{"formula": "α-cristobalite SiO₂(101) surface with 4.9 single silanol groups/nm²", "case": "reaction O-AlMeCl* + H2O2 → O-AlCl(OOH)* + CH4 (co-reactant's ligand exchange; following O-H* + AlMe2Cl → O-AlMeCl* + CH4; the grafted Al is bonded to one O and one OH of the surface), lateral cell size 1.63 nm²", "xc": "transition-state theory on HSE06-D3(BJ)//r2SCAN+rVV10 with a ωB97M-V cluster correction", "remark": "r2SCAN+rVV10 missed its lab check on barriers", "log10 of the first-order rate constant in s⁻¹ for barrier crossing from the adsorbed state at 300 °C": 2.5, "log10 of the first-order rate constant in s⁻¹ for barrier crossing from the adsorbed state at 400 °C": 3.9}
{"formula": "c-In₂O₃", "case": "Al-N pair (Al(In)–N(O)), charge 0, spin 1/2, on the In site with 6 O at a mean 2.18 Å, about C1 symmetry, nucleus: In with 5 O at 2.14 to 2.29 Å and 1 N at 2.22 Å, 2.22 Å from the atom with the most spin", "xc": "r2SCAN on HSE06 geometries", "¹¹⁵In nuclear quadrupole coupling constant [MHz]": 101, "Voronoi atomic spin population ρ [electrons]": -0.006}
{"formula": "gas-phase reaction Sn(N(CH₃)₂)4 + Si₂H₆ → SnH(N(CH₃)₂)3 + CH₃N(CH₃)SiH₂SiH₃", "xc": "ωB97X-D3(BJ)", "S(TS) − S(separated reactants) at 298 K and 1 bar on the singlet spin surface [J/(mol K)]": -188.2, "ZPE correction to the singlet barrier height measured from the isolated reactants [kJ/mol]": 10.4}
{"formula": "Li-Ta co-doped h-BN-like AlN (4.17% Li, 4.17% Ta of cation sites), constrained to be planar", "case": "0 GPa, Al₄₄Li₂Ta₂N₄₈ quasirandom supercell, single configuration", "xc": "PBEsol", "remark": "not checked against measurements", "a-axis lattice constant [angstrom]": 3.318, "c-axis length [angstrom]": 4.171}
{"formula": "interstitial hydrogen near the interface of SiO₂ with Si₀.₇₅Ge₀.₂₅(001) pseudomorphically strained to Si", "case": "5.4 Å into the amorphous SiO2 from interface 1, bonded to 1 O at charge +1, bonded to 1 Si at charge -1, Fermi level at the VBM of Si0.75Ge0.25, against H2 molecules", "xc": "HISS", "remark": "one site in one model; its depth differs with its charge; not checked against measurements", "formation energy of the defect with charge q = +1 [eV]": 1.32}
{"formula": "the aqueous conversion of [Ba(C2O4)(H2O)8] (tricapped trigonal prismatic, singlet, ligand bound by 1 carboxyl O) to [Ba(C2O4)(H2O)5] (pentagonal bipyramidal, singlet, ligand bound by 2 carboxyl O)", "case": "balanced by liquid water; ligand, in any protonation state: oxalate", "xc": "ωB97M-V/SMD//B3LYP-D4 with no outer waters", "remark": "not checked against measurements", "standard Gibbs energy change at 25 °C [kJ/mol]": -15.1}
{"formula": "GaAs(110), with one OH on each top Ga and one H on each top As", "case": "band of the bend of OH bonded to Ga (the higher in wavenumber of 2 such; one mode per cell) at the reacting site after the step O-H* + SiMe3(NMe2) → O-SiMe3* + HNMe2, 1.4 nm² cell", "xc": "PBEsol", "remark": "the product may have lower forms", "harm. freq. [cm-1]": 981}
{"formula": "bare Cu(111) surface", "case": "Ga atom (in BrGa; bonded to Br, and to 3 Cu of the surface) of reacted GaBr3 (split into BrGa (on Cu) and 2 × Br (on Cu)), adsorption density 1.14 nm⁻²", "xc": "RPBE ΔSCF on r2SCAN+rVV10 geometries", "remark": "its lab check passed, but had no case like this; its calibration, in a metal, may not carry over; other products may be lower", "Ga 2p3/2 BE (vs. EF, one-point calibration to experiment) [eV]": 1116.86}
{"formula": "otherwise H-terminated Si(110)", "case": "band of the Ge-Cl stretch of Cl bonded to Ge (one mode per cell) at the reacting site after the step SiH2Cl2(g) → SiH2Cl* + Cl* (at two bonded surface atoms (bare Ge and bare Ge)), A_cell = 1.3 nm²", "xc": "PBEsol", "remark": "not checked against measurements; the product may have lower forms; less sure, as it couples to atoms that were held; rough, from few k-points", "IR intensity per cell summed over both in-plane directions [km/mol]": 28}
{"formula": "rearranged bare monoclinic ZrO₂(001) after adsorption of 5.6 HBr/nm²", "case": "A = 1.07 nm² per surface cell", "xc": "HSE06//r2SCAN+rVV10", "remark": "a rebuilt layer, which a real surface needn't reach", "Ev of the slab's upper half relative to E_vac [eV]": -7.71, "LUMO level of the upper half of the slab relative to vacuum [eV]": -3.48}
{"formula": "breakdown of SiH(CH₃)₃* into SiH(CH₃)₂* and CH₃* on an Mo(110) surface carrying a preadsorbed F layer of 10.7 atoms per nm²", "case": "lateral cell area: 1.12 nm²", "xc": "harmonic transition-state theory on optB88-vdW//rev-vdW-DF2", "remark": "the same calculation in rev-vdW-DF2 missed its lab check on clean surfaces' barriers; the layer rearranges into a higher form than its reference, and a lower one may exist; the layer has a lower arrangement that the search missed; only an estimate, as no saddle converged; may be too fast, as any rise to the separated fragments isn't counted", "log10(k1/s⁻¹), forward step, T = 200 °C": -4.5, "log10(k1/s⁻¹), forward step, T = 300 °C": -1.7, "log10(k1/s⁻¹), forward step, T = 400 °C": 0.4}
{"formula": "Rh at the Cu(111)/Ru(0001) coincidence interface", "case": "Cu site, d = 3.2 Å from interface, 0.72 nm²/solute atom, surface cells 13:12, twist θ = 16.1°, ε(Ru) = -2.7% and -2.7%", "xc": "r²SCAN", "remark": "not checked against measurements; an idealized interface, with no sites tried inside the Ru", "ΔE_seg (bulk Cu substitutional reference, negative = exothermic segregation) [eV]": 0.07}
{"formula": "Rh", "sg": "Fm3̄m", "case": "Ni substituting for Rh at the (111) coherent twin boundary", "xc": "RPBE on r2SCAN geometries", "remark": "not checked against measurements; this method finds another magnetic state", "segregation energy on the site near the fault that is lowest in r2SCAN but not in this method, negative if bound [eV]": -0.017}
{"formula": "gallium zinc oxide (amorphous, 2 Ga per 1 Zn)", "case": "O atom (bonded to 2 Ga and 1 Zn; 3.22 Å from the defect) at an O vacancy (charge 0; the missing O was bonded to 3 Ga; nearest metals Ga at 1.4 Å, Ga at 1.6 Å, Ga at 2.0 Å, Zn at 3.4 Å and Ga at 3.5 Å)", "xc": "r²SCAN", "remark": "not checked against measurements; a learned potential made the glass; with the core hole its sign may differ", "O 1s binding energy shift in the initial-state approximation, relative to the O mean in the pristine film [eV]": -0.37, "initial-state O 1s core-level shift (CLS) from the same atom's binding energy in the pristine structure [eV]": 0.20}
{"formula": "GaInO₄Zn", "sg": "P2/m", "case": "W-O pair (W(In)–Oᵢ), cation-ordered structure, In site coordinated by 6 O, average distance 2.19 Å, total magnetic moment 0 μB for q = +1 and 1 μB for q = 0, metastable configuration for q = +1", "xc": "HSE06", "remark": "such values missed their lab check", "PL FWHM (0 K, hole capture, initial charge 0) [eV]": 0.47}
{"formula": "Zr interstitial in hydrogenated amorphous silicon carbonitride (a-SiCN:H, 39 at.% H)", "case": "charge state q = +3, electron chemical potential at midgap, average over the cells' most stable sites", "xc": "PBEsol on r2SCAN geometries", "remark": "not checked against measurements; the glass is a bond-switching model; the glass settled further in some cells", "incorporation energy with respect to bulk Zr [eV]": 4.40, "solution energy relative to a free Zr atom [eV]": -2.39}
{"formula": "wurtzite OZn", "case": "vanadium replacing Zn, charge +1, spin 1, about C3v symmetry, nucleus: Zn with 4 O at 1.95 to 2.04 Å, 3.22 Å from the atom with the most spin, mean of 3 alike", "xc": "r2SCAN on HSE06 geometries", "quadrupole coupling constant of ⁶⁷Zn [MHz]": 13.4, "Voronoi atomic spin population ρ [electrons]": 0.003}
{"formula": "subsurface H interstitial in Ti(0001)", "case": "1.9 hydrogen atoms per nm², in the most stable of the sites lying up to 2.15 Å under the surface", "xc": "BEEF-vdW on rescaled rev-vdW-DF2 geometries", "remark": "the same calculation in rev-vdW-DF2 missed its lab check on pure metals; magnetic, but relaxed without spin", "ΔE_abs for ½ H₂(g) → H(abs) (exothermic negative) [eV]": -0.28, "energy relative to adsorbed H [eV]": 0.70}
{"formula": "4H-CSi", "case": "defect pair of F replacing C and vanadium replacing Si, 4H polytype, charge 0, spin 1, on the hexagonal site of Si and the quasi-cubic site of C, about Cs symmetry, nucleus: F with 1 Si at 1.65 Å and 1 V at 1.95 Å, part of the defect, 1.95 Å from the atom with the most spin", "xc": "HSE06", "remark": "rough, as it's sensitive to the k-mesh; in a test radical the isotropic part was over 25% off the all-electron value", "smallest-magnitude principal value of the ¹⁹F hyperfine tensor [MHz]": -16.8, "¹⁹F principal hyperfine coupling constant (intermediate in magnitude) [MHz]": -18.3, "principal fluorine-19 hyperfine coupling of greatest magnitude [MHz]": 21.8, "core-polarisation correction to a_iso(¹⁹F) [MHz]": -7.53}
{"formula": "HfO₂", "case": "O knock-on, m-phase baddeleyite, axes a < b < c, monoclinic angle 99°, bound to 3 Hf, 192-atom cell, 0 K, struck atom sent about 3° off [1̄00], 59° away from pointing at a bonded neighbour, with an impact parameter of 1.0 Å relative to the Hf atom 3.4 Å in front", "xc": "r2SCAN molecular dynamics", "remark": "the pseudopotentials are a few % off in the closest collision", "maximum excursion d_max of the primary knock-on atom (PKA) following a recoil of 39.1 eV [angstrom]": 3.16, "maximum excursion d_max of the primary knock-on atom (PKA) following a recoil of 42.8 eV [angstrom]": 2.89}
{"formula": "α-Al₂O₃", "sg": "R3̄c", "case": "C-Ga pair (C(O)–Ga(Al)), charge +1, spin 1/2, about C1 symmetry, nucleus: O with 4 Al at 1.83 to 1.99 Å, 2.74 Å from the atom with the most spin", "xc": "PBEsol on HSE06 geometries", "remark": "this charge is never the stable one", "¹⁷O isotropic hyperfine coupling constant [MHz]": -7.56, "A_dip(¹⁷O) (A∥ = A_iso + 2A_dip) [MHz]": -4.63, "CQ(¹⁷O) [MHz]": 2.27, "Voronoi atomic spin population ρ [electrons]": 0.028}
{"formula": "CaF2", "sg": "Fm-3m", "case": "interstitial Ag", "xc": "r²SCAN", "Q_Bader(Ag), q = +2 [e]": 1.17, "Q_Bader(Ag), q = +1 [e]": 0.72}
{"formula": "amorphous In-Ga-Zn oxide (In:Ga:Zn = 2:1:3)", "case": "O atom (bonded to 2 In and 2 Zn at 1.96 to 2.20 Å), defect-free, quenched sample 5", "xc": "r²SCAN", "remark": "such values missed their lab check; a learned potential made the glass", "electric quadrupole coupling constant C_Q of the O-17 nucleus [MHz]": -2.39, "quadrupolar asymmetry parameter ηQ": 0.22}
{"formula": "initially bare Ge(100), with buckled dimers (p(2×2)), then modified (added HF: 4.7 per nm²)", "case": "recoil ejection of H from the surface, kick along the outward normal to the H atom, which has 1 H-Ge bond to the surface and lies 0.16 Å below the highest atom, 1.28 nm² cell at 0 K", "xc": "r2SCAN+rVV10 on r2SCAN geometries", "remark": "the same calculation in r2SCAN missed its lab check on differences between elements' cohesive energies", "single-point removal energy of neutral H with no geometry optimization [eV]": 3.30}
{"formula": "reactant complex of the gas-phase ligand exchange Cu(P(CH3)3)(acac) + Si2H6 → CuH(P(CH3)3) + CH3C(O)CHC(CH3)OSiH2SiH3", "case": "singlet; acac: acetylacetonate", "xc": "ωB97X-D3(BJ)", "length of the Cu–O bond that is cleaved in the reaction [angstrom]": 2.00, "Mayer bond order for the copper–oxygen bond that undergoes cleavage in the reaction": 0.76, "length of the Si–H bond that is cleaved in the reaction [angstrom]": 1.49, "Mayer bond order for the silicon–hydrogen bond that undergoes cleavage in the reaction": 0.89, "r(Cu–H) for the bond made in the reaction [angstrom]": 2.19, "Mayer bond order of the Cu–H bond formed in the reaction": 0.06}
{"formula": "reaction Ir(C2H4)2(Cp)* → Ir(C2H4)(Cp)* + C2H4* on Ir(211)", "xc": "harmonic transition-state theory on rev-vdW-DF2", "remark": "this method missed its lab check on barriers; an adsorbate's ring lies on the surface, and has nearly left its metal; it probably has a faster way to split; only an estimate, as no saddle converged; further bonds break past the saddle", "log10(k1/s⁻¹), forward step, T = 200 °C": 9.5, "log10(k1/s⁻¹), forward step, T = 300 °C": 10.1, "log10(k1/s⁻¹), forward step, T = 400 °C": 10.5, "log10 of the reverse rate coefficient in s⁻¹ per surface site at 300 °C, for unit coverages of the reacting species": 6.3}
{"formula": "reaction Hf(N(CH3)2)3(Cp)* → Hf(N(CH3)2)2(Cp)* + N(CH3)2* on Si-terminated HfSi(210) (axes b < c < a)", "xc": "r2SCAN+rVV10//rev-vdW-DF2", "remark": "the same calculation in rev-vdW-DF2 missed its lab check; DFT didn't follow the whole path", "intrinsic activation energy of the surface step, from the adsorbed reactant [eV]": 0.35, "transition-state energy relative to the gas-phase reactant [eV]": -1.45}
{"formula": "hexagonal La₂O₃", "sg": "P3̄m1", "case": "Al-vacancy pair (Al(La)–V(O)), S = 1/2 center of charge -1 and roughly Cs symmetry, on the O site coordinated by 4 La at 2.39 Å on average", "xc": "PBEsol on HSE06 geometries", "net unpaired spin on all aluminum atoms combined [electrons]": -0.01, "net unpaired spin on all lanthanum atoms combined [electrons]": 0.64, "net unpaired spin on all oxygen atoms combined [electrons]": 0.36}
{"formula": "HfO₂/SiO₂ on s-Si₀.₅Ge₀.₅(001) (pseudomorphic to Si)", "case": "O atom (bonded to 2 Si at 1.61 to 1.64 Å with an angle of 124°; 2.4 Å into the amorphous SiO2 from the SiO2/HfO2 interface nearest the channel's lower face) in a stack", "xc": "HSE06", "remark": "one small model of the interface; the alloy is an ordered stand-in", "q_O (IAO, ground state) [e]": -0.92}
{"formula": "zircon-type HfO₄Si", "case": "Al-N pair (Al(Si)–N(O)), charge +1, spin 1/2, about C1 symmetry, nucleus: Hf with 8 O at 2.04 to 2.42 Å, 3.32 Å from the atom with the most spin", "xc": "r2SCAN on HSE06 geometries", "remark": "this charge is never the stable one; the isotropic part lacks core polarization", "isotropic component of the ¹⁷⁷Hf hyperfine tensor [MHz]": 7.84, "axial part (A∥ − A_iso)/2 of the ¹⁷⁷Hf hyperfine tensor [MHz]": 1.15}
{"formula": "the reaction SiH4* + I* → SiH3* + HI* on Si-terminated TaSi2(10-12) precovered with 6.5 I per nm²", "case": "1.53 nm² cell", "xc": "RPBE//rev-vdW-DF2", "remark": "the surface itself rearranges; an adsorbed state may be short-lived; the barrier may be far too high, as the path may not begin at the reactant's lowest pose; the search may have missed a lower arrangement of the layer", "ΔE‡ from the separately adsorbed reactants [eV]": 1.79}
{"formula": "N dangling bond (backed by two Si) with added OH near the interface of nitrided SiO2 on Si(001)", "case": "in the amorphous SiO₂, 2.0 Å away from interface 2", "xc": "HSE06", "remark": "one site in one model; the site was built around H, so may be tight; a lower structure may be missing; not checked against measurements", "binding energy (positive if bound) relative to a free OH radical, charge 0 before and after [eV]": 2.52, "binding energy (positive if bound) relative to a free OH radical, Fermi level at the VBM of Si [eV]": 2.29, "Eb (>0 bound, free OH radical reference) at midgap EF of Si [eV]": 1.72, "binding energy (positive if bound) relative to a free OH radical, Fermi level at the CBM of Si [eV]": 1.16}